MgZnO2 in space group Pmc2₁ doped to 2.6×10²¹ cm⁻³ with W on the Zn sublattice (12.5% of sites), chemically ordered alloy, neutral supercell dopants, host r2SCAN lattice constants, m site symmetry, SOC neglected by TASK on r²SCAN geometries (remark: not checked against measurements; the host is distorted throughout the cell; another form is close in energy, and other methods may prefer it; the valence band edge is ill-defined) → band centre of the lowest spin-majority W d band within the conduction band, measured from the valence band maximum 4.57 eV, bottom edge of the lowest W d level (majority spin) in the CB relative to the VBM 4.52 eV, top of the lowest W d level in the majority-spin channel of the conduction band above the valence band maximum 4.63 eV, lowest majority-spin W d-level occupancy in the CB 0.0 %, W character of the lowest majority spin W d-derived conduction-band level 72 %
bare β-Si3N4(0001), Si atom (in C6H18N3Si; bonded to H and 3 N, and to N of the surface) of reacted SiH(NMe2)3 (split into C6H18N3Si (on N and Si) and H (on N)), coverage 0.67 per nm² by PBEsol ΔSCF on r²SCAN+rVV10 geometries (remark: its lab check passed, but had no case like this; the surface is metastable, as it has a lower form; other products may be lower) → E_B(Si 2p3/2) (adsorbate-free surface E_vac = 0, calibrated to one experimental line) 107.29 eV, XPS chemical shift of Si 2p3/2 from the substrate component 0.57 eV
a-Al2O3 with F coverage of 7.2 nm⁻², surface O atom (bonded to O and 3 Al; 3.6 Å below the adsorbate-free surface's top heavy atom) beside reacted F2 (split into 2 × F (on Al)), 0.90 nm⁻² coverage by PBEsol ΔSCF on r²SCAN+rVV10 geometries (remark: its lab check passed, but had no case like this; one small patch, and a learned potential made the glass; the surface is metastable, as it has a lower form; other products may be lower; less sure, as electrons probably drifted into a level that the hole pulls down) → E_B(O 1s) (adsorbate-free surface E_vac = 0, calibrated to one experimental line) 539.22 eV, XPS chemical shift of O 1s from the substrate component 1.48 eV
bare TiN(100) modified by 3:1 Cl-for-N replacement (2.8/nm²), recoil ejection of TiCl2 from the surface, single trajectory, E_recoil = 11.29 eV, TiCl2 with its bridging ligands kicked collectively along the outward normal, 3 Ti–N + 5 Cl–Ti bonds to the surface, Ti depth 2.69 Å below the top atom, cell area 0.71 nm², 0 K by r²SCAN molecular dynamics → largest displacement of any substrate atom when the TiCl2 fragment breaks free of the surface 0.83 angstrom
4H-silicon carbide (P6_3mc), pair made of a Si vacancy and F in an interstitial position (V_{Si}–F_{i}), at the h site of Si, total magnetic moment 1 μ_B for q = 0 and 2 μ_B for q = -1 by DD-r²SCAN (remark: the spin is unsure; may be a broken-symmetry spin state; from an extrapolated curve; such barriers missed their lab check, and real ones can be far lower) → classical barrier for hole capture at charge state -1 (configuration-coordinate diagram) 1.66 eV
sinoite (disilicon dinitride oxide), Sc at the Si position (Sc_{Si}), charge 0, spin 1/2, about C1 symmetry, nucleus: N with 2 Si at 1.66 to 1.68 Å and 1 Sc at 1.99 Å, 3.04 Å from the atom with the most spin by DFT-HSE06 → nitrogen-14 hyperfine interaction tensor eigenvalue closest to zero 2.38 MHz, principal component of A(¹⁴N) with the second-largest magnitude 2.72 MHz, largest-magnitude principal value of the ¹⁴N hyperfine tensor 8.45 MHz, core spin-polarisation contribution to the ¹⁴N Fermi contact term -1.88 MHz
gaseous Cr(CO)4(NH3)⁻, doublet, anion of: amminetetracarbonylchromium by ωB97X-D3(BJ) → highest spin population of a single coordinated CO from Hirshfeld analysis 0.23, net Hirshfeld spin of the NH3 fragment 0.04
an N vacancy near the interface of Si3N4 on the polar faces of Al0.25Ga0.75N, 5.3 Å into the amorphous Si3N4 from interface 2, the N face, (000-1), of Al0.25Ga0.75N against Si3N4, total charge +2, reaction: H in the N vacancy → the vacancy + H on a nearby anion by DFT-HSE06 (remark: one path at one site in one model; the products have a lower arrangement; not checked against measurements) → energy of reaction (final minus initial state) 0.39 eV
w-aluminum nitride, P at the Al position (P_{Al}), net magnetization 0 μB (q = 0), 1 μB (q = -1) by r²SCAN + one-dimensional multiphonon theory with HSE06 coupling (remark: one charge is never the lowest (negative U); such values missed their lab check badly, and real capture can be far faster) → electron capture cross section by direct multiphonon emission at 300 K for the defect in charge state 0 8.5e-18 cm²
gaseous GaCl2(OiPr), name: dichloro(isopropoxo)gallium by CCSD(T)//ωB97X-D3(BJ) (remark: not checked against measurements) → vertical ionization energy 10.61 eV, vertical electron affinity (VEA) 0.16 eV, EA_ad 1.47 eV, vertical photodetachment energy of the anion 2.99 eV
MgZnO2 (Pmc21), interstitial F, an ordered alloy by DFT-HSE06 (remark: the guest may have taken a host atom's site) → nearest-neighbor F-Mg distance (charge state +1) 2.02 angstrom
monoclinic HfO2 (P21/c), La on Hf's site next to Zr on Hf's site, charge 0, spin 1/2, about C1 symmetry, nucleus: O with 1 O at 2.09 Å and 4 Hf at 2.19 to 2.46 Å, 2.09 Å from the atom with the most spin by DD-PBE0 on HSE06 geometries → a_iso(¹⁷O) -72.6 MHz, anisotropic ¹⁷O hyperfine coupling constant b (A∥ = a + 2b) -72.8 MHz, ¹⁷O NQCC -7.03 MHz, Voronoi spin population of the atom 0.447 electrons
wurtzite zinc oxide, pair made of N at the O position and N at the O position (N_{O}–N_{O}), charge -1, Cs symmetry, local vibrational mode: the highest of 3, shared by the defect's N and N by DFT-r2SCAN (remark: may lie within the host's longitudinal optical band) → mode kinetic energy fraction on the defect N with the shorter nearest-neighbor N–Zn distance 0.53, fractional contribution to the mode's kinetic energy from the defect nitrogen atom whose nearest zinc neighbour is further away 0.26, squared amplitude of the normalized mass-weighted eigenvector on a Zn atom 1.92 Å from the defect N 0.03, squared amplitude of the normalized mass-weighted eigenvector on a Zn atom 1.93 Å from the defect N 0.02, tilt of the oscillation direction away from the c-axis for the defect's nitrogen with the smaller separation from its nearest zinc 88 deg
interstitial O near the interface of amorphous Al2O3 on amorphous SiO2, 2.0 Å into the amorphous Al2O3 from interface 1, bonded to 3 Al at charge +2, bonded to 4 Al at charge -2 by DFT-HSE06 (remark: one site in one model; this method missed its lab check) → A_iso(17O) of the atom with the highest spin population, q = -1 -39.3 MHz
wurtzite gallium nitride, pair made of Li at the Ga position and Si at the Ga position (Li_{Ga}–Si_{Ga}), charge 0, spin 1/2, about Cs symmetry, nucleus: Ga with 4 N at 1.93 to 1.96 Å, 1.94 Å from the atom with the most spin, mean of 2 alike by r²SCAN on HSE06 geometries → ⁶⁹Ga quadrupolar coupling constant C_Q 14.5 MHz, Voronoi spin population of the atom -0.007 electrons
initially bare Cu2O(111), after adsorbing 4.8 HBr per nm², 1.24 nm² cell by r²SCAN+rVV10 (remark: a rebuilt layer, which a real surface needn't reach; from a provisional projection) → mean Br-Cu ICOHP for added bromine bonded to 1 Cu -3.04 eV, mean Br-Cu bond order (ICOBI) for added Br bonded to 1 Cu 0.51